We ran SOGGA on a neutral missing antimony atom (v_Sb) (site 1 of 8) in InGa3Sb4 [R3m] (48-site supercell, all Δμ = 0 relative to the elemental phases) (remark: doubtful: it includes the strain energy of another functional's geometry) and found that its ΔEf is 2.8 eV. When a neutral H interstitial in Ca2Zn3InGa4 [P-4m2] (30-atom cell, from the pure elements) is calculated with LDA (remark: doubtful: it includes the strain energy of another functional's geometry), the ΔEf is -0.1 eV. When a neutral missing gold atom (v_Au) in YAuBi2 [P4/mmm] (32-site supercell, all Δμ = 0 relative to the elemental phases) is calculated with r²SCAN, the ΔEf is 0.3 eV. We ran r2SCAN+rVV10 on neutral interstitial hafnium (Hf_i) in Hf5S6Se2Te2 [Cm] (30-site supercell, all Δμ = 0 relative to the elemental phases) (remark: doubtful: it includes the strain energy of another functional's geometry) and found that its ΔEf is -0.6 eV. When a neutral N interstitial in Pd5CdP [P4/mmm] (28-atom cell, from the pure elements) is calculated with LAK (remark: doubtful: it includes the strain energy of another functional's geometry), the ΔEf is 3.0 eV. When a neutral missing arsenic atom (v_As) (site 3 of 6) in In6GaAs6Sb [P1] (28-site supercell, all Δμ = 0 relative to the elemental phases) is calculated with HSE, the ΔEf is 2.9 eV. When a neutral missing silicon atom (Va_Si) (next to 2 Hf, 2 Si and 4 Ti) in HfTi2VSi8 [P1] (36-site supercell, all Δμ = 0 relative to the elemental phases) is calculated with PET-OMAD-S (machine-learned potential), the ΔEf is 1.0 eV. When a neutral molybdenum-on-titanium antisite (Mo_Ti) in TiMoCo6 [Pmm2] (32-site supercell, all Δμ = 0 relative to the elemental phases) is calculated with GGA-PBEsol, the ΔEf is 0.5 eV. When a neutral missing silicon atom (v_Si) in LuAlSi [Cmcm] (36-site supercell, all Δμ = 0 relative to the elemental phases) is calculated with r2SCAN+SOC (remark: doubtful: it includes the strain energy of another functional's geometry), the ΔEf is 1.6 eV. We ran optB88-vdW on a neutral S-on-Mo antisite (site 3 of 3) in a sheet of Ta2Mo3S10 (30-atom cell, from the pure elements) (remark: doubtful: it includes the strain energy of another functional's geometry) and found that its ΔEf is 5.0 eV. We ran HSE on a neutral Ir-on-Hf antisite (site 1 of 3) in Hf6Ir5Rh [P-1] (24-atom cell, from the pure elements) (remark: doubtful: it includes the strain energy of another functional's geometry) and found that its ΔEf is 3.3 eV. When a neutral missing antimony atom (v_Sb) (site 2 of 3) in InAl3PSb3 [Pmm2] (32-site supercell, all Δμ = 0 relative to the elemental phases) is calculated with HSE (remark: doubtful: it includes the strain energy of another functional's geometry), the ΔEf is 2.5 eV. When a neutral zirconium-on-tin antisite (Zr_Sn) (site 1 of 2) in Au4Hf2ZrSn4 [I-42m] (33-site supercell, all Δμ = 0 relative to the elemental phases) is calculated with r2SCAN+rVV10, the ΔEf is 2.1 eV. We ran r²SCAN on a neutral missing carbon atom (v_C) in HfTa3C2 [P6_3/mmc] (48-site supercell, all Δμ = 0 relative to the elemental phases) and found that its ΔEf is 1.9 eV. We ran GGA-PBEsol on a neutral tin-on-chromium antisite (Sn_Cr) in CrSnO2 [P6_3/mmc] (32-site supercell, all Δμ = 0 relative to the elemental phases) and found that its ΔEf is 1.7 eV. When a neutral copper-on-gallium antisite (Cu_Ga) (4-fold site) in Ca3Cu8Ga3 [P-1] (28-site supercell, all Δμ = 0 relative to the elemental phases) is calculated with r2SCAN+rVV10, the ΔEf is 0.8 eV. We ran r2SCAN+SOC on neutral interstitial nitrogen (N_i) in AgSn2TeSe3 [R-3m] (28-site supercell, all Δμ = 0 relative to the elemental phases) (remark: doubtful: it includes the strain energy of another functional's geometry) and found that its ΔEf is 1.6 eV. We ran GGA-PBEsol on neutral interstitial nitrogen (N_i) in Fe7Pt [Im-3m] (Pt-rich environment, 32 atoms per supercell) and found that its ΔEf is -0.2 eV. When a neutral Li vacancy (12-fold site) in Li7AuN2 [Cmmm] (40-atom cell, from the pure elements) is calculated with r2SCAN+rVV10, the ΔEf is 2.8 eV. We ran SOGGA on a neutral missing cobalt atom (v_Co) in CoPt2Ni2 [R3m] (35-site supercell, all Δμ = 0 relative to the elemental phases) (remark: doubtful: it includes the strain energy of another functional's geometry) and found that its ΔEf is 1.9 eV. When a neutral Rh vacancy in Y2Rh3Si [P63/mmc] (36-atom cell, from the pure elements) is calculated with vdW-DF-C09 (remark: doubtful: it includes the strain energy of another functional's geometry), the ΔEf is 2.8 eV. We ran LDA on a neutral tantalum-on-tellurium antisite (Ta_Te) (site 2 of 3) in TaW3S5Te3 [Pm] (24-site supercell, all Δμ = 0 relative to the elemental phases) (remark: doubtful: it includes the strain energy of another functional's geometry) and found that its ΔEf is 3.1 eV. When a neutral missing titanium atom (v_Ti) (next to 1 Co, 5 Pt, 5 Si and 4 Ti) in Ti4CoPt3Si4 [Pm] (24-site supercell, all Δμ = 0 relative to the elemental phases) is calculated with SevenNet-l3i5 (machine-learned potential), the ΔEf is 2.4 eV. We ran PET-MAD-S 1.6 (machine-learned potential) on a neutral missing zirconium atom (v_Zr) in Zr2MoCu [Fm-3m] (32-site supercell, all Δμ = 0 relative to the elemental phases) and found that its ΔEf is 4.8 eV. When a neutral Ag vacancy in TiAgAl2 [P4mm] (32-atom cell, from the pure elements) is calculated with GGA-PBEsol, the ΔEf is 1.0 eV. We ran HSE on neutral interstitial yttrium (Y_i) in Y3ZrO [Pm-3m] (40-site supercell, all Δμ = 0 relative to the elemental phases) (remark: doubtful: it includes the strain energy of another functional's geometry) and found that its ΔEf is 3.8 eV. We ran GGA-PBEsol on a neutral platinum-on-indium antisite (Pt_In) in Pt6AuIn [P4/mmm] (32-site supercell, all Δμ = 0 relative to the elemental phases) and found that its ΔEf is 1.3 eV. When a neutral missing aluminum atom (v_Al) (site 3 of 3) in LaY2Al9 [C2/m] (36-site supercell, all Δμ = 0 relative to the elemental phases) is calculated with r²SCAN, the ΔEf is 1.5 eV. When a neutral C interstitial in Sr2Au4ZnGe3 [P-4m2] (30-atom cell, from the pure elements) is calculated with r²SCAN, the ΔEf is 3.1 eV. When a neutral magnesium-on-silicon antisite (Mg_Si) (5-fold site) in Sr2MgPd4Si3 [P-4m2] (40-site supercell, all Δμ = 0 relative to the elemental phases) is calculated with GGA-PBEsol, the ΔEf is 0.8 eV. When a neutral missing cobalt atom (v_Co) in Zr3Co2In3 [P31m] (24-site supercell, all Δμ = 0 relative to the elemental phases) is calculated with GGA-PBEsol, the ΔEf is 1.2 eV. We ran r²SCAN on a neutral vanadium-on-gold antisite in V3Au2 [I4/mmm] (Au-rich environment, 25 atoms per supercell) (remark: doubtful) and found that its ΔEf is 0.6 eV.